Calculated properties

Crystal; Symmetry; System; Functional; Result
BaSeSO6; R3; -; optB88-vdW; highest Γ-point phonon frequency of the simulation cell 1169 cm⁻¹
indium(III) phosphide; P42/mnm; -; r²SCAN+D3(BJ)-ATM; highest Γ-point phonon frequency of the simulation cell 352.9 cm⁻¹
YScAg2S4; Cmm2; -; HSE06 hybrid DFT; "highest Γ-point phonon frequency of the simulation cell 317.8 cm⁻¹; ΔH_mix relative to YAgS2 (P-421m) and ScAgS2 (P-421m) 4.619 meV/atom"
LaAlO3; Imma; -; SevenNet-0 (machine-learned potential); highest Γ-point phonon frequency of the simulation cell 727.3 cm⁻¹
Ga3Te2; C2/m; -; MACE-MPA-0 (machine-learned potential); highest Γ-point phonon frequency of the simulation cell 129.7 cm⁻¹
NaKCsH2F; I4mm; -; DFT (PBEsol); highest Γ-point phonon frequency of the simulation cell 939.5 cm⁻¹
Au5Cr; Cmmm; -0.75% equibiaxial strain in (001); MACE-MPA-0 (machine-learned potential); "highest Γ-point phonon frequency of the simulation cell 172.5 cm⁻¹; strain energy 0.626 meV/atom; average in-plane stress (σ_xx + σ_yy)/2 (tensile > 0) -0.770 GPa"
PbSn3SSe2Te; Pmm2; -; r2SCAN meta-GGA; highest Γ-point phonon frequency of the simulation cell 193.1 cm⁻¹